With r2SCAN ΔSCF on HSE06 geometries, we obtain for an O atom (bonded to 3 Ga at 1.82 to 1.95 Å; 5.1 Å into the β-Ga2O3 from the interface) in a stack of amorphous SiO2 on the (001) surface of β-Ga2O3 (remark: atoms' shifts narrowly missed their lab check; one small model of the interface) a core-level O 1s binding-energy shift (relative to the mean line inside the β-Ga2O3) of -0.38 eV.
With LAK ΔSCF on r2SCAN geometries, we obtain for an O atom (neighbours In at 2.09 Å (which has 6 O), In at 2.12 Å (3 O), In at 2.17 Å (6 O); 3.52 Å from the defect) at an O vacancy with one H 2.7 Å away (charge -1; as H on metal; the missing O was bonded to 2 In and 2 Zn; the metals nearest to the vacant site are In at 1.7 Å, Zn at 1.9 Å, In at 2.0 Å, Zn at 2.7 Å and Ga at 3.6 Å) in amorphous indium gallium zinc oxide with an atomic ratio of In:Ga:Zn = 5:1:6 (remark: not checked against measurements; a learned potential made the glass; it may ionize in a larger cell; metals trap two of the electrons, and in HSE06 such forms are almost never as stable as charge +1; without the cell's charged background, about 0.2 eV higher per unit of positive charge) a core-level O 1s binding-energy shift (relative to its element's mean in the defect-free film) of -1.12 eV.
Calculations on an added O atom (bonded to 3 Ti at 2.20 to 2.27 Å and 2 Zr at 2.23 to 2.34 Å; 1.4 Å outside the electrode's outer plane that the polarization points towards) at interstitial O (1.4 Å outside the electrode's outer plane that the polarization points towards) in a stack of TiN(111)/orthorhombic Hf0.5Zr0.5O2/TiN(111) stack with PBEsol ΔSCF on r2SCAN geometries (remark: atoms' shifts narrowly missed their lab check; one small model of the interface; the stack's own moments are left out; the shift's zero is unsure by a few tenths of an eV) yield a core-level O 1s binding-energy shift (relative to the mean line 3 to 5.5 Å from the metal in the orthorhombic Hf0.5Zr0.5O2 without the defect) of -0.15 eV, an initial-state part of the O 1s shift (relative to the mean line 3 to 5.5 Å from the metal in the orthorhombic Hf0.5Zr0.5O2 without the defect) of 0.44 eV and a final-state (screening) part of the O 1s shift (relative to the mean line 3 to 5.5 Å from the metal in the orthorhombic Hf0.5Zr0.5O2 without the defect) of -0.59 eV.
Calculations on an O atom (bonded to 3 Zr at 2.00 to 2.39 Å; 1.6 Å from the defect's centre; 2.0 Å into the amorphous ZrO2 from the interface) at an O vacancy (charge +1; spin moment 1 μB; 2.8 Å into the amorphous ZrO2 from the interface) in a stack of a-ZrO2/a-SiO2 stack with r2SCAN ΔSCF on HSE06 geometries (remark: atoms' shifts narrowly missed their lab check; one small model of the interface; the mean of any spin-split line; includes a wider rearrangement of the stack; atoms move off their sites) yield a core-level O 1s binding-energy shift (relative to the same atom without the defect) of -0.28 eV.